Formula & Space group & Functional & Remark & ΔE$_f$ [eV per atom] & experiment \\
\hline
Sn$_5$Ge$_3$O$_8$ & Cm, no. 8 & rVV10 & - & -1.3 & - \\
lanthanum aluminum oxide (LaAlO$_3$) & I4/mcm, no. 140 & SevenNet-0+D3(BJ) (machine-learned potential) & - & -3.5 & La2Al2O6 (R-3c): formation enthalpy -3588 kJ/mol (298 K) \\
GeBi$_2$Te$_4$ & I-4m2, no. 119 & GGA-PBE & - & 0.0 & GeBi2Te4 (R-3m): formation enthalpy -114 kJ/mol \\
PX-phase lead titanium oxide & - & MS2 & doubtful: it includes the strain energy of another functional's geometry & -2.4 & PbTiO3 (macedonite, P4mm): formation enthalpy -1198.7 kJ/mol (298.15 K) \\